Simulation summary

- WC-type ZrS (P-6m2): r2SCAN+rVV10 enthalpy of formation -1.91 eV per atom
- Mn9Zn3O16 (No. 115): r2SCAN+U enthalpy of formation -1.99 eV per atom
- Ag2Pt3Ba (No. 191): r²SCAN enthalpy of formation -0.47 eV per atom
- Zr8ON2 (C2/m): r2SCAN+rVV10 enthalpy of formation -1.34 eV per atom